Task: estimate the ωB97X-D3(BJ) result for gaseous Mo(tBu)F5 (name: (tert-butyl)pentafluoromolybdenum).
Answer: ZPE correction 3.684 eV

Task: estimate the LC-ωPBE-D3(BJ)/SMD//B3LYP-D4 result for the aqueous cleavage of the Si-O bond of Si(OH)3-OB(OH)3⁻ (a cluster model of borosilicate glass) by water (helped by H3PO4) (3 further explicit waters, etchant at 1 mol/L, associative path) (remark: this method missed its lab check; the change with temperature is unreliable).
Answer: log10 of the Eyring rate constant per bond (s⁻¹) at 80 °C and 1 M etchant 2.0 and log10 of the Eyring rate constant per bond (s⁻¹) at 160 °C and 1 M etchant 2.5

Task: estimate the r2SCAN-D4//ωB97X-D3(BJ) result for AlBrI⁺ formation from gas-phase AlBr$_{2}$I (e⁻ + AlBr$_{2}$I → AlBrI⁺ + Br + 2e⁻) (remark: not checked against measurements).
Answer: reaction threshold energy from thermochemistry at 0 K 11.57 eV

Q: What does LAK on r2SCAN geometries give for an In atom (bonded to 5 O; 3.55 Å from the defect) at an O vacancy holding two H (charge 0; as two H on metals; the missing O was bonded to 1 In, 1 Ga and 1 Zn; nearest metals Zn at 1.9 Å, Ga at 1.9 Å, In at 2.3 Å, Zn at 3.4 Å and Zn at 3.5 Å) in amorphous indium gallium zinc oxide with an atomic ratio of In:Ga:Zn = 5:1:6 (remark: such values missed their lab check, which had only other elements; a learned potential made the glass)?
A: The indium-115 quadrupolar coupling C_Q is 129 MHz.